First-principles data

cubic SnCa2, temperature: 300, doping: 20; a relaxation time of 10 fs in r²SCAN with spin-orbit coupling; maximum n-type power factor at room temperature (τ = 10 fs): 7.8 μW/(cm K²); p-type PF_max (300 K, τ = 10 fs): 27.4 μW/(cm K²)